DFT results

Rb2CeU2Se6 [C2/m, #12] was studied in r2SCAN+rVV10, where its effective mass of holes in the b direction equals 2.4 m_0 and its hole effective mass along [100] equals 7.1 m_0.
Within r2SCAN meta-GGA, Cu4PtO5 [P2/m, #10] is found to have a hole eff. mass (21° from a) of 1.9 m_0, an effective mass of holes in the b direction of 3.6 m_0 and a m*_h (9° off [101]) of 6.8 m_0.
Within r2SCAN meta-GGA, KSbBr2F4 [P42/m, #84] is found to have a hole effective mass m_h* in the (001) plane of 2.6 m_0.
orthorhombic BaI2 [Pnma, #62] was studied in r2SCAN+rVV10, where its effective mass of holes in the b direction equals 1.3 m_0, its hole effective mass along [100] equals 1.3 m_0 and its c-axis hole mass m_h,c equals 3.3 m_0.
KTlZnBr4 [P21/m, #11] was studied in r2SCAN+rVV10, where its hole eff. mass (11° from a) equals 1.4 m_0, its hole eff. mass (11° from ab-plane normal) equals 2.3 m_0 and its effective mass of holes in the b direction equals 2.4 m_0.
NaCuTiS3 [Pnma] was studied in r2SCAN meta-GGA, where its effective mass of holes in the b direction equals 0.45 m_0 and its c-axis hole mass m_h,c equals 1.5 m_0.
C13H20ClN3O2 [P-1, #2] was studied in r2SCAN+rVV10, where its hole effective mass at 2° from the normal to the ac plane equals 36 m_0.
K2AgFeCl6 [P21/c] was studied in r2SCAN+U+rVV10, where its effective mass of holes in the b direction equals 0.64 m_0 and its hole effective mass along [100] equals 0.74 m_0.
K4BaH6 [Cmcm, #63] was studied in r2SCAN meta-GGA, where its hole effective mass along [100] equals 2.9 m_0, its c-axis hole mass m_h,c equals 4.5 m_0 and its effective mass of holes in the b direction equals 15 m_0.
Au2O(TeO3)2 [Pba2, #32] was studied in r2SCAN+rVV10, where its effective mass of holes in the b direction equals 2.8 m_0, its c-axis hole mass m_h,c equals 2.9 m_0 and its hole effective mass along [100] equals 11 m_0.
Within r2SCAN+rVV10, C6H22N2O6P2 [P21/c, #14] is found to have a m*_h (12° off [10−1]) of 10 m_0 and an effective mass of holes in the b direction of 11 m_0.
Within r2SCAN meta-GGA, Mg3PN [P4/mbm] is found to have a hole effective mass m_h* in the (001) plane of 0.46 m_0 and a c-axis hole mass m_h,c of 1.1 m_0.